At the AM05 level, GeTiCSn (P3m1) (lattice parameters set to GeSiCSn values) shows a computed band gap of 0.00 eV.